compound & space group & case & theory & ionization energy [eV] \\
\hline
SrOsO3 & C2/m & (001) surface, 16.4 Å film & HSE06 hybrid DFT & 4.90 \\
(100)-oriented orthorhombic Zn$_{2}$Cd$_{3}$Se$_{2}$Te$_{3}$ surface & Imm2 & film 4.3 angstroms in thickness & DFT (PBEsol) & 5.25 \\
hexagonal magnesium sulfide (MgS) & P6$_{3}$mc & (10-10)-oriented surface, film 3.5 angstroms in thickness & DFT (PBEsol) & 4.75 \\
hexagonal strontium oxide (SrO) & P6$_{3}$/mmc & (10-11)-oriented surface, film 9.0 angstroms in thickness & r2SCAN+SOC & 4.57 \\
trigonal Hf$_{2}$S$_{3}$Se & P-3m1 & two-dimensional crystal, 1L nanosheet & DFT-LDA & 6.24 \\
(010)-oriented orthorhombic Ba$_{3}$SiI$_{2}$ surface & Fddd & film 3.5 angstroms in thickness & HISS & 2.87 \\
(11-20)-oriented trigonal Ge$_{3}$SeTe$_{2}$ surface & P3m1 & film 8.2 angstroms in thickness & DFT-LDA & 5.08 \\
(11-20)-oriented trigonal AlInAsSb surface & P3m1 & film 10.8 angstroms in thickness & DFT (PBEsol) & 4.85 \\